DFT results

According to HISS, Lu₃Pd₄ (R3̄, #148) has a D(E) averaged from about 0.4 eV below to about 0.4 eV above EF of 0.356 states/eV per atom.
At the DFT-r2SCAN level, Cu substituting for Ni (next to 1 Pd and 6 Te) in CoPdNi2Te6 (R3) (1 in 6) (remark: doubtful: it relaxed to a cell whose proportions differ from the given one's by over 8%) shows a D(E) averaged from about 0.4 eV below to about 0.4 eV above EF of 0.583 states/eV per atom.
According to DFT (LDA), neutral cobalt on the platinum site (Co(Pt)) (site 4 of 4) in CoPt₄Ni₃Si₈ (Pm, #6) (32-atom cell) has a D(E) averaged from about 0.4 eV below to about 0.4 eV above EF of 0.278 states/eV per atom.
According to DFT-HSE06, ScHfPt₄Si₂ (Amm2, #38) has a D(E) averaged from about 0.4 eV below to about 0.4 eV above EF of 0.232 states/eV per atom.
At the DFT-HSE06 level, Mo substituting for Ta in TaNb2Al (P4/mmm) (1 in 8) shows a D(E) averaged from about 0.4 eV below to about 0.4 eV above EF of 0.526 states/eV per atom.
According to DFT-PBEsol, In2Al2NAs3 (Amm2) has a D(E) averaged from about 0.4 eV below to about 0.4 eV above EF of 0.172 states/eV per atom.
According to DFT-PBEsol, Cd substituting for Ag (13-fold site) in Ag2Cu3 (P4/nmm) (1 in 16) has a D(E) averaged from about 0.4 eV below to about 0.4 eV above EF of 0.293 states/eV per atom.
At the SCAN level, a germanium-for-silicon substitution (Ge(Si)) in YCo₂Si₂ (I4/mmm, #139) (25% Ge) shows a D(E) averaged from about 0.4 eV below to about 0.4 eV above EF of 0.515 states/eV per atom.